| crystal | space group | case | theory | remark | result |
|---|---|---|---|---|---|
| zinc blende BN | - | pair made of an oxygen-for-nitrogen substitution and a carbon-for-nitrogen substitution (O_N–C_N), charge 0, Cs symmetry, atom: the defect's C, with 4 B as neighbours | r2SCAN | - | largest principal self-force constant with all other atoms frozen 49.1 eV/Å²; self-force constant along the middle principal axis with the rest of the lattice frozen 45.8 eV/Å²; on-site IFC (softest axis, other atoms fixed) 42.2 eV/Å² |
| C | Fd-3m | pair made of a substitutional sulfur impurity and a substitutional oxygen impurity (S_C–O_C), charge +1, spin 1/2, about Cs symmetry, nucleus: C with 4 C at 1.50 to 1.56 Å, 1.5 Å from the atom with the most spin | r2SCAN on HSE06 geometries | in a test radical the isotropic part was over 25% off the all-electron value | A_iso(¹³C) -17.5 MHz; dipolar ¹³C hyperfine coupling constant T (A∥ = a_iso + 2T) 0.80 MHz |
| SiH2CH3 adsorbed on Si-terminated PtSi(011) (axes b < a < c) precovered with 3.8 CH3 per nm² | - | 1.58 nm² of surface per periodic cell | rev-vdW-DF2 | - | net Bader charge of the adsorbate 0.12 e; change in surface work function after adsorption -0.03 eV; highest harmonic vibrational frequency of the adsorbate 3021 cm^-1 |
| a-Ga2O3 | - | H on metal at interstitial H (charge -1) | r2SCAN | such values missed their lab check, which had only other elements; a learned potential made the glass; some sites aren't minima in HSE06; some sites include a lasting rearrangement of the glass; most sites probably have a lower form | ²H C_Q magnitude (mean of 33 sites) 0.076 MHz; lowest absolute value of C_Q(²H) across 33 sites 0.042 MHz; ²H nuclear quadrupole coupling constant C_Q (absolute value, maximum over 33 sites) 0.105 MHz; 1σ variation over 33 sites in the unsigned ²H NMR quadrupolar coupling C_Q 0.015 MHz; mean magnitude of the nuclear quadrupole coupling constant C_Q of ²H over the 17 sites bonded to 1 Ga 0.080 MHz; mean magnitude of the nuclear quadrupole coupling constant C_Q of ²H over the 16 sites bonded to 2 Ga 0.072 MHz |